Simulation summary

- BaPt3 (R-3m), (11-20) surface, 9.1 Å film: r²SCAN surface energy σ 1.30 J m⁻²
- SmOF (Pnma, no. 62), (010)-oriented surface, 7.4 Å film: PET-OMat-S (machine-learned potential) surface energy σ 0.90 J m⁻²
- CdGa2GeO6 (C2/c), (001) surface, 7.9 Å film: r²SCAN surface energy σ 1.30 J m⁻²
- Pb2HgS2I2 (C2/m, no. 12), (010)-oriented surface, 8.9 Å film: PET-MAD-S 1.6+D3(BJ) (machine-learned potential) surface energy σ 0.32 J m⁻²
- LaRhSn2 (Cmcm), (001) surface, 9.2 Å film: OFR2 (remark: doubtful: it includes the strain energy of another functional's geometry) surface energy σ 1.03 J m⁻²
- YScIr (Pnma, no. 62), (010)-oriented surface, 12.7 Å film: MS-B86bl (remark: doubtful: it includes the strain energy of another functional's geometry) surface energy σ 1.22 J m⁻²
- MgLaGa2Al (I-4m2), (100) surface, 4.3 Å film: DFT-LDA (remark: doubtful: it includes the strain energy of another functional's geometry) surface energy σ 1.14 J m⁻²
- Mo5Al3 (I4/mcm, no. 140), (001)-oriented surface, 4.4 Å film: HSE (remark: doubtful: it includes the strain energy of another functional's geometry) surface energy σ 2.33 J m⁻²